ordered Mg0.375Cd0.375Zn0.25S (P-4, tetragonal), neutral zinc monovacancy (site 2 of 2), 32-atom cell, from the pure elements
functional: mBEEF
remark: doubtful: it includes the strain energy of another functional's geometry
formation energy: 4.65 eV

elpasolite InNaRb2F6, neutral lithium at an interstitial site, 30-atom cell, from the pure elements
functional: r²SCAN+D3(BJ)-ATM
remark: doubtful: it includes the strain energy of another functional's geometry
formation energy: 0.75 eV

ordered Sn0.3125Ge0.3125Si0.375 (P3m1, trigonal), neutral tin self-interstitial, 48-atom cell, from the pure elements
functional: PBEsol
formation energy: 1.14 eV

AgPdO3 (Cmmm, orthorhombic), neutral palladium-on-silver antisite (8-fold site), 30-atom cell, from the pure elements
functional: SevenNet-l3i5 (machine-learned potential)
formation energy: -0.24 eV